Simulation summary

Bi₂InO₆ (space group No. 136), element: O by r2SCAN, with a core hole => mean O 1s binding energy with a core hole 528.64 eV, range of the O 1s binding energies over the sites 0.04 eV
Ba₂AuInO₄ (space group No. 123) by r2SCAN, with a core hole => mean O 1s binding energy with a core hole 528.34 eV, range of the O 1s binding energies over the sites 0.27 eV
Pb2Fe2Si2O9 (space group Pbcn), element: O by r2SCAN, with a core hole => mean O 1s binding energy with a core hole 529.13 eV, range of the O 1s binding energies over the sites 2.01 eV